formula; space group; system; functional; largest on-site spin moment [Bohr magnetons]; strain-induced change in total energy [meV/atom]; direction-averaged in-plane stress σ_ip (positive for tension) [GPa]
Cd4Mn2Se3Te3; Pm, #6; biaxially strained by -3.6% in the (001) plane, cell otherwise fixed; PBE; 4.264; 26.51; -3.985